- SSeW [P-3m1]: PET-OMat-S+D3(BJ) (machine-learned potential) volume 18.8 Å³/atom
- AlGaNP [Pmc21]: DFT-PBEsol (remark: doubtful) static dielectric constant 12.6
- Y2TaNbO8 [P2]: LAK hole mass (harmonic mean over directions) 1.847 m_e
- LaScY2O6 [Cm]: MACE-MPA-0+D3(BJ) (machine-learned potential) formation energy -3.66 eV/atom
- KLi4O5Ta [P-1]: DFT-PBEsol formation energy -2.36 eV/atom
- V [Im-3m], (110) surface, 8.4 Å film: DFT-PBE work function 4.81 eV; vs experimental value: V (bcc, Im-3m): work function 4.3 eV (photoelectric emission)
- In4As3N [Pm-3m]: PET-OMAD-S (machine-learned potential) formation energy 0.28 eV/atom
- Mo3S6Se2W [P3m1], neutral Se on the S site (Se_S) (site 4 of 6), supercell size: 36 atoms: PBE+D3(BJ) mean outward shift of the defect site's first shell of neighbours 0.037 Å, largest shift of a host atom 0.044 Å
- TiMoTe4 [Pmn21], sheet, 1 layer: DFT (LDA) (remark: doubtful) work function 5.22 eV
- CdS2SeZn2 (100) [I-4m2], 9.9 Å thick film: MS2 electron affinity 3.87 eV
- Ga3N4Sc [Pm-3m]: PET-OMAD-S (machine-learned potential) energy of mixing from ScN and GaN in the Fm-3m structure 71.81 meV/atom
- HfReSi [P-62m], (10-10) surface, 12.0 Å film: MACE-MPA-0 (machine-learned potential) surface energy 2.78 J/m2
- CuO [P42/mmc], (101) surface, 10.2 Å film: DFT (LDA) density of states within about 0.2 eV of the Fermi level 0.630 states/eV per atom
- GaIn4P5 [Imm2], Se replacing P (Se_P) (next to 4 In), 20% Se-doped: SCAN calculated widest gap near the Fermi level 0.620 eV, calculated gap between filled and empty levels 0.000 eV; vs experimental value: undoped Ga0.2In0.8P (alloy, F-43m): band gap 1.54 eV (single crystal, 300 K, direct, absorption)
- β-yttrium disilicate (110) [C2/m], 5.4 Å thick film: DFT-PBEsol surface energy 1.14 J/m2
- Sn4SSe2Te [Pm], sheet, 2 layers: DFT (LDA) mean electron effective mass 0.16 m_e